{"compound": "RbK2TeF", "space_group": "P4/mmm", "method": "SevenNet-0 (machine-learned potential)", "lowest q = 0 optical phonon frequency ν_opt (minus sign if imaginary) [cm⁻¹]": 49.47}
{"compound": "SiSn", "space_group": "Pmm2", "method": "HISS", "computed smallest direct gap [eV]": 1.200}
{"compound": "HFeO2", "space_group": "P1", "method": "r2SCAN+rVV10", "total magnetic moment per atom [μ_B/atom]": 0.0}
{"compound": "V3AgCu", "space_group": "I4mm", "method": "PET-OMat-S (machine-learned potential)", "remark": "without LO-TO splitting", "highest optical phonon frequency at Γ [cm⁻¹]": 300}
{"compound": "W2Zr2S7Se", "space_group": "P3m1", "method": "HSE06+D3(BJ)", "volume per atom [Å3/atom]": 19}
{"compound": "B2PAs", "space_group": "P-4m2", "method": "PET-OMat-S (machine-learned potential)", "volume per atom [Å3/atom]": 13}
{"compound": "Y2SbSe", "space_group": "P4/mmm", "method": "MACE-MPA-0 (machine-learned potential)", "incompressibility [GPa]": 62}
{"compound": "SnSiGe2", "space_group": "Pm", "system": "-1% uniaxial strain along [010]", "method": "PBEsol+SOC", "electronic DOS in a window of about ±0.2 eV centered on the Fermi energy [states/eV per atom]": 0.044}